Computed values

- free-standing (-101) slab of monoclinic (P21/c) ZrO<sub>2</sub> with 8 cation layers, surface loading of 3 NH<sub>3</sub> for every 35 Å² of each face: r2SCAN+rVV10 (remark: not checked against measurements; sensitive to the arrangement of H; the k-mesh can miss a band edge) ionisation potential averaged over the two faces 4.35 eV
- vacuum-separated Hf<sub>0.5</sub>Zr<sub>0.5</sub>O<sub>2</sub> (100) slab containing 6 cation planes and constructed from the nonpolar orthorhombic structure (space group Pbcn), Miller indices referred to a 4.9 × 5.7 × 5.2 Å cell, alternating Hf and Zr planes, 1 O each replaced by 2 F per surface per 30 Å² cell: one-shot HSE06 on r2SCAN+rVV10 orbitals and geometries (remark: this method missed its lab check; the k-mesh can miss a band edge) bulk-referenced ionization potential (average of the two surfaces) 9.44 eV
- free-standing (010)-oriented film of polar orthorhombic HfO<sub>2</sub> (Pmn21, 6 cation layers thick), 2 adsorbed H<sub>2</sub>O per face per 26 Å² surface unit cell, indices based on a 3.4 × 5.1 × 3.8 Å unit cell: r2SCAN+rVV10 (remark: the same calculation in HSE06 missed its lab check; sensitive to the arrangement of H; the k-mesh can miss a band edge) bulk-referenced ionization potential (average of the two surfaces) 6.48 eV
- free-standing (-111) slab of monoclinic (P21/c) Hf<sub>0.5</sub>Zr<sub>0.5</sub>O<sub>2</sub> with 6 cation layers, Hf and Zr in alternate planes, with 2 H2O taken up on each face, doped with 1 La for Hf and 1 interstitial H per 44 Å² cell, dopants in the outermost cation layer at the face with the higher vacuum level before doping: one-shot HSE06 on r2SCAN+rVV10 orbitals and geometries (remark: not checked against measurements; sensitive to the arrangement of H; the k-mesh can miss a band edge) IP (face with the higher vacuum level prior to doping) 7.11 eV, ionization energy of the face with the lower pre-doping vacuum level 7.29 eV, χ, face with the higher vacuum level pre-doping 1.60 eV, E<sub>A</sub> at the face with the lower vacuum level prior to doping 1.78 eV, calculated E<sub>g</sub> (counting any surface states) 5.5 eV